PdCuTe2Se2 (P2/m), 1 + 1 superlattice; GGA-PBEsol; transverse speed of sound in a polycrystal: 1.907 km/s; elastic Debye temperature: 230.9 K
LaCoInGaBi (No. 47), periodic 1/1 multilayer; GGA-PBEsol; transverse speed of sound in a polycrystal: 1.980 km/s; elastic Debye temperature: 230.7 K
Pd3Cu2Sb (No. 65); GGA-PBEsol; transverse speed of sound in a polycrystal: 2.225 km/s; elastic Debye temperature: 305.6 K
Mo2Ni3Pt3 (No. 166), periodic 1/1 multilayer; GGA-PBEsol; transverse speed of sound in a polycrystal: 2.620 km/s; elastic Debye temperature: 367.4 K
ScCoB2 (No. 38); GGA-PBEsol; transverse speed of sound in a polycrystal: 3.935 km/s; elastic Debye temperature: 585.6 K
In2Ga2AsPSb2 (No. 3), periodic 1/1 multilayer; SevenNet-0 (machine-learned potential); transverse speed of sound in a polycrystal: 1.772 km/s; elastic Debye temperature: 192.8 K
Pb2H2O2ClBr (P3m1); GGA-PBEsol; transverse speed of sound in a polycrystal: 1.402 km/s; elastic Debye temperature: 176.6 K
CsRbMgCdSb2 (No. 25), periodic 1/1 multilayer; HSEsol; transverse speed of sound in a polycrystal: 1.627 km/s; elastic Debye temperature: 165.5 K
CaAu2Sn2 (C2/m); GGA-PBEsol; transverse speed of sound in a polycrystal: 1.431 km/s; elastic Debye temperature: 166.8 K
MgZnC (No. 216), periodic 1/1 multilayer; PBEsol+D3; transverse speed of sound in a polycrystal: 4.401 km/s; elastic Debye temperature: 634.9 K
ZnCdAs4 (F222), 1 + 1 superlattice; GGA-PBEsol; transverse speed of sound in a polycrystal: 2.051 km/s; elastic Debye temperature: 240.6 K
Ir2SnGe (No. 187), periodic 1/1 multilayer; GGA-PBEsol; transverse speed of sound in a polycrystal: 2.091 km/s; elastic Debye temperature: 269.4 K